Calculated properties

Compound & Case & Functional & Remark & Increase in s-electron count within the atomic sphere relative to the same atom without the defect \\
\hline
amorphous InGaZnO4 cooled from the melt at 3 K/ps & Ga atom (with a share of the trapped electrons; neighbours O at 1.86, 1.90 and 1.97 Å; nearest metal In at 2.72 Å; 3.58 Å from the defect) at interstitial H (charge -1; as a hydroxyl; nearest metals Ga at 2.6 Å, Ga at 2.6 Å, Zn at 3.1 Å, Zn at 3.1 Å and Zn at 3.2 Å) & r²SCAN & a learned potential made the glass; metals trap two of the electrons, and in HSE06 such forms are almost never as stable as charge +1; includes a lasting rearrangement of the glass & 0.10 \\